Calculated properties

At the DFT (LDA) level, a sheet of CdZnBr4 shows an ionization potential of 7.26 eV.

According to hybrid DFT (HSE06), CrPtTe4 (space group No. 10) has a theoretical band-gap energy of 0.00 eV.